DFT-PBEsol run on tetragonal Cu3Co [I4/mmm, tetragonal] finished: volume per atom = 11.1 Å3/atom
DFT-r2SCAN run on tetragonal Ga3Co2Mn [P4/mmm, tetragonal] finished: volume per atom = 12.4 Å3/atom